When an N atom (in C6H18HfN3; bonded to 2 C and Hf) of the adsorbed product of the step Hf(NMe2)3* → Hf(NMe2)2* + NMe2* (earlier: Hf(NMe2)4 dissociates at its bond to NMe2) on clean Ge(100)-p(2×2) with buckled dimers (θ = 0.78 nm⁻²) is calculated with r²SCAN on r²SCAN+rVV10 geometries (remark: the product may have lower forms; less sure, as electrons probably drifted into a level that the hole pulls down), the atoms-in-molecules (AIM) charge on N with the core vacancy present and its charge counted is -1.20 e and the gain in QTAIM electron population of the adsorbate due to the core hole (exaggerates the charge transfer) is 0.40. When a Ge–Hf defect pair (GeAl–HfAl) in w-AlN (charge state -2) is calculated with r²SCAN, the Bader effective charge of an individual N atom at a distance of 2.1 Å from the defect center is -2.20 e, the Bader effective charge of an individual N atom at a distance of 2.2 Å from the defect center is -2.23 e, the q_Bader(N) averaged over 2 atoms 2.7 Å from the defect center is -2.29 e, the q_Bader(Al) averaged over 2 atoms 2.7 Å from the defect center is 2.40 e, the q_Bader(Al) averaged over 2 atoms 2.9 Å from the defect center is 2.41 e and the Bader effective charge of an individual N atom at a distance of 3.0 Å from the defect center is -2.22 e.